First-principles data

crystal	symmetry	case	method	remark	surface formation energy [J/m^2]
Ni-Ag-Cu compound NiAgCu2	I4/mmm	(100) surface plane, 3.7 Å thin film	TM	doubtful: it includes the strain energy of another functional's geometry	1.8
Y-Ir-Ni compound Y5Ir4Ni	P4/mmm	(110) surface plane, 9.4 Å thin film	SevenNet-0 (machine-learned potential)	-	1.0
MgHf2Ni4Al	P-3m1	(10-10) surface, 7.1 Å film	HSE06 hybrid DFT	doubtful: it includes the strain energy of another functional's geometry	2.3
ordered Sr3In0.5Al0.5(100)	I4/mmm	11.4 Å thin film	r2SCAN meta-GGA	-	0.5
Hf4GeSi	I422	(100) surface, 13.1 Å film	r2SCAN meta-GGA	-	2.7
Pt-Ni-Ag compound Pt4NiAg	P4/mmm	(110) surface plane, 5.8 Å thin film	DFT (PBEsol)	-	2.2
ordered Mg0.8Zn0.2Rh(110)	P4/mmm	8.7 Å thin film	MS-PBEl	doubtful: it includes the strain energy of another functional's geometry	1.7
indium telluride (In2Te)	P-3m1	(0001) surface plane, 11.0 Å thin film	r2SCAN meta-GGA	-	0.3
Ta-Co-Cu-Al compound TaCoCuAl	F-43m	(110) surface plane, 8.4 Å thin film	optB86b-vdW	doubtful: it includes the strain energy of another functional's geometry	2.3
ordered InAs0.2Sb0.8(11-20)	R-3m	4.2 Å thin film	HSE06 hybrid DFT	doubtful: it includes the strain energy of another functional's geometry	0.2
barium platinum gallium arsenide (Ba2Pt6GaAs)	R-3m	(11-20) surface plane, 13.4 Å thin film	DFT (PBEsol)	-	1.0
manganese iron boride (Mn2FeB2)	P4/mbm	(101) surface plane, 5.1 Å thin film	HISS	doubtful: it includes the strain energy of another functional's geometry	2.6
Ta-Cu compound TaCu	P4/nmm	(101) surface plane, 10.4 Å thin film	DFT (PBEsol)	-	2.5
V5Mo4Rh	P4/mmm	(110) surface, 8.6 Å film	DFT (PBEsol)	-	2.9
Mn-Co-Zn compound MnCoZn2	I4/mmm	(100) surface plane, 5.5 Å thin film	r2SCAN meta-GGA	-	1.7
MgLaNi2As2	P-3m1	(11-20) surface, 8.2 Å film	SevenNet-l3i5 (machine-learned potential)	-	0.8
V-Mn-Ga compound VMnGa	I4mm	(110) surface plane, 12.6 Å thin film	r2SCAN meta-GGA	-	1.8
Co-Pd-Ni compound Co2Pd2Ni3	Imm2	(100) surface plane, 3.9 Å thin film	r2SCAN meta-GGA	-	2.1
Ag-Cu-Zn compound Ag2CuZn3	Cmmm	(010) surface plane, 19.0 Å thin film	PET-OMat-S (machine-learned potential)	-	0.9
WMo2Al8	C2/m	(100) surface, 4.5 Å film	DFT (PBEsol)	-	2.2
MnNi2Zn	I4/mmm	(100) surface, 7.5 Å film	DFT (PBEsol)	-	2.2
Zr-Co-Ga compound Zr4CoGa	P4/mcc	(101) surface plane, 6.2 Å thin film	HSE06 hybrid DFT	doubtful: it includes the strain energy of another functional's geometry	1.7
Rh5Ni4	I4/mmm	(001) surface, 7.3 Å film	r2SCAN meta-GGA	doubtful	2.5
niobium gold carbide (Nb2AuC)	R3m	(11-20) surface plane, 6.2 Å thin film	HSE06 hybrid DFT	doubtful: it includes the strain energy of another functional's geometry	2.3